{"compound": "CuPS", "space_group": "#62", "system": "P-site C (C_{P}), substituted fraction x = 1/8", "method": "r²SCAN", "energy of substitution [eV]": 2.33}
{"compound": "rutile GeO2", "space_group": "P42/mnm", "system": "V substituting for Ge, 1 in 8", "method": "r2SCAN+D3(BJ)", "energy of substitution [eV]": -2.25}
{"compound": "MgLa₂Zn", "space_group": "#123", "system": "La-site Zr (Zr_{La}), substituted fraction x = 1/16", "method": "PET-OMat-S (machine-learned potential)", "energy of substitution [eV]": 0.87}
{"compound": "Sr2Pd4InAs3", "space_group": "C222", "system": "La substituting for Sr, 1 in 6", "method": "HSE", "energy of substitution [eV]": -1.09}
{"compound": "Ru₂PtCuAl₂", "space_group": "#123", "system": "Pt-site Zn (Zn_{Pt}), substituted fraction x = 1/4", "method": "r²SCAN", "energy of substitution [eV]": 1.57}
{"compound": "ScNi₂P₂", "space_group": "#164", "system": "Sc-site Zr (Zr_{Sc}), substituted fraction x = 1/6", "method": "GGA-PBEsol", "energy of substitution [eV]": -0.14}
{"compound": "Ti₂TaNbC₄", "space_group": "#47", "system": "C-site B (B_{C}) (next to 2 Ta and 4 Ti), substituted fraction x = 1/16", "method": "SevenNet-0 (machine-learned potential)", "energy of substitution [eV]": 0.47}
{"compound": "Be₂Sn₂P₃As", "space_group": "#5", "system": "Sn-site Ga (Ga_{Sn}), substituted fraction x = 1/8", "method": "GGA-PBEsol", "energy of substitution [eV]": -0.03}
{"compound": "Mg₃Pt₁₂Bi", "space_group": "#123", "system": "Pt-site Ag (Ag_{Pt}) (site 3 of 5), substituted fraction x = 1/24", "method": "PET-OMat-S (machine-learned potential)", "energy of substitution [eV]": 0.58}
{"compound": "BaAuZn2Ga", "space_group": "I4mm", "system": "Eu substituting for Ba, 1 in 5", "method": "HSE", "energy of substitution [eV]": -0.08}
{"compound": "AuInSn", "space_group": "#186", "system": "Au-site Li (Li_{Au}), substituted fraction x = 1/8", "method": "r2SCAN+SOC", "energy of substitution [eV]": -0.11}
{"compound": "Ti₃InN", "space_group": "#65", "system": "N-site As (As_{N}), substituted fraction x = 1/6", "method": "GGA-PBEsol", "energy of substitution [eV]": 4.17}
{"compound": "TiNbCSn", "space_group": "P-6m2", "system": "Ga substituting for Sn (next to 6 Nb and 6 Sn), 1 in 8", "method": "LDA", "remark": "doubtful: it includes the strain energy of another functional's geometry", "energy of substitution [eV]": -0.54}
{"compound": "CaScAu₄", "space_group": "#123", "system": "Au-site Pt (Pt_{Au}) (next to 5 Au, 4 Ca and 1 Sc), substituted fraction x = 1/16", "method": "BEEF-vdW", "energy of substitution [eV]": 0.02}
{"compound": "Au₂Ag₇Sn₃", "space_group": "#38", "system": "Au-site Li (Li_{Au}), substituted fraction x = 1/6", "method": "GGA-PBEsol", "energy of substitution [eV]": -0.65}
{"compound": "InSb-IV", "space_group": "Cmcm", "system": "Na substituting for In (site 1 of 2), 1 in 12", "method": "WC", "remark": "doubtful: it includes the strain energy of another functional's geometry", "energy of substitution [eV]": -0.22}
{"compound": "HfNiSi₂", "space_group": "#129", "system": "Ni-site Pt (Pt_{Ni}), substituted fraction x = 1/8", "method": "MACE-MPA-0 (machine-learned potential)", "energy of substitution [eV]": -0.11}
{"compound": "Nb₅S₄", "space_group": "#87", "system": "S-site P (P_{S}), substituted fraction x = 1/12", "method": "HSE", "energy of substitution [eV]": 0.05}
{"compound": "inverse Heusler Mn2CoGa", "space_group": "F-43m", "system": "Al substituting for Co, 1 in 8", "method": "PET-OMat-S (machine-learned potential)", "energy of substitution [eV]": 0.39}
{"compound": "Na5InO4", "space_group": "Pmmn", "system": "F substituting for O (site 1 of 2), 1 in 16", "method": "SevenNet-0 (machine-learned potential)", "energy of substitution [eV]": -1.67}
{"compound": "Y₂IrSi₂", "space_group": "#12", "system": "Si-site Ge (Ge_{Si}) (next to 1 Ir, 1 Si and 7 Y), substituted fraction x = 1/12", "method": "r2SCAN+rVV10", "energy of substitution [eV]": -0.13}
{"compound": "Pd₃In", "space_group": "#221", "system": "Pd-site Rh (Rh_{Pd}), substituted fraction x = 1/24", "method": "SCAN+rVV10", "remark": "doubtful: it includes the strain energy of another functional's geometry", "energy of substitution [eV]": 0.72}
{"compound": "Ca₅Pd₂", "space_group": "#2", "system": "Ca-site Zr (Zr_{Ca}) (4-fold site), substituted fraction x = 1/20", "method": "optB88-vdW", "remark": "doubtful: it includes the strain energy of another functional's geometry", "energy of substitution [eV]": 0.97}
{"compound": "SrMgIrGe₂", "space_group": "#119", "system": "Ge-site Pb (Pb_{Ge}), substituted fraction x = 1/10", "method": "GGA-PBEsol", "energy of substitution [eV]": 1.03}